r2SCAN+rVV10 run on HfCp(NMe2)3 adsorbed on hydroxylated wurtzite ZnO(0001), with 5.6 bridging OH per nm², adsorbed without dissociation, 0.92/nm² (remark: partly dissociated, with a bond stretched by over 18%; the slab has an unscreened polarization field; a bond of the surface opens) finished: shortest adsorbate–surface Hf–O distance = 2.17 Å, shortest adsorbate–surface N–Zn distance = 2.02 Å, maximum change in Hf–C bond length upon adsorption = 1.461 Å, maximum change in Hf–N bond length upon adsorption = 0.260 Å, largest Δr(C–C) upon adsorption = -0.029 Å